DFT results

formula & space group & system & theory & remark & result \\
\hline
Pt2GeSi & #51 & (100) surface, 4.9 Å thick film & DFT-r2SCAN & - & average DOS within approximately ±0.2 eV of the Fermi level 0.148 states/eV per atom \\
IrTiO4 & - & thin (100)-oriented layer, ~10 Å thick ({110} of the parent tetragonal lattice), outermost O replaced by S & DFT-PBEsol & - & average DOS within approximately ±0.2 eV of the Fermi level 0.614 states/eV per atom \\
ε-SnAg3 & - & - & DFT-PBE & - & average DOS within approximately ±0.2 eV of the Fermi level 0.277 states/eV per atom \\
HfGe2 & #63 & (001) surface, 9.4 Å thick film & DFT-PBEsol & - & average DOS within approximately ±0.2 eV of the Fermi level 0.346 states/eV per atom \\
PdBi & #194 & (11-20) surface, 8.6 Å thick film & WC & - & average DOS within approximately ±0.2 eV of the Fermi level 0.540 states/eV per atom \\
rutile VO2 & P42/mnm & (100) surface, 9.1 Å film & DFT-PBE & - & average DOS within approximately ±0.2 eV of the Fermi level 0.661 states/eV per atom \\
NbTa2N3 & #38 & - & DFT-PBEsol & - & average DOS within approximately ±0.2 eV of the Fermi level 0.055 states/eV per atom; modulus of rigidity (Hill average) 247.9 GPa; Young's modulus E in the Hill approximation 603.5 GPa; isotropic Poisson ratio (VRH) 0.217; polycrystalline P-wave velocity 7.292 km s⁻¹; transverse elastic wave velocity in the polycrystal 4.382 km s⁻¹ \\
ScTaGaAl & - & (110) film, about 7 Å thick (on the ordered crystal's own axes), with Ge for the outermost Al & DFT-PBEsol & - & average DOS within approximately ±0.2 eV of the Fermi level 0.684 states/eV per atom \\
Mg2Cd & Cmcm & (001) surface, 7.6 Å film & DFT-PBE & - & average DOS within approximately ±0.2 eV of the Fermi level 0.455 states/eV per atom \\
MoP & P-6m2 & - & DFT-r2SCAN & - & average DOS within approximately ±0.2 eV of the Fermi level 0.376 states/eV per atom; average electron speed at the Fermi level 6.360 10⁵ m/s \\
Cd2Au3 & #12 & (001) surface, 4.7 Å thick film & PW91 & doubtful: the k-mesh, or the interpolation on it, may be too coarse & average DOS within approximately ±0.2 eV of the Fermi level 0.285 states/eV per atom \\
Sn2TiSe6 & #12 & two-dimensional (2D) nanosheet, 2-layer stack & PBE+D3(BJ) & - & average DOS within approximately ±0.2 eV of the Fermi level 0.252 states/eV per atom \\
Co & - & thin (0001)-oriented layer, thickness t ≈ 12 Å & DFT-PBE & - & average DOS within approximately ±0.2 eV of the Fermi level 0.867 states/eV per atom; spin polarization near the Fermi level -65.09 %; maximum atom-resolved spin moment 1.732 μB \\
RuSc & - & thin (110)-oriented layer, thickness t ≈ 9 Å & DFT-r2SCAN & doubtful: the average over energy may be far from the value at the Fermi level itself, and can even change the other way & average DOS within approximately ±0.2 eV of the Fermi level 0.798 states/eV per atom \\
bcc Au & - & (110) surface, 11.5 Å thick film & DFT-r2SCAN & - & average DOS within approximately ±0.2 eV of the Fermi level 0.288 states/eV per atom \\
CuTi & #123 & (110) surface, 3.7 Å thick film & DFT-PBE & - & average DOS within approximately ±0.2 eV of the Fermi level 1.508 states/eV per atom \\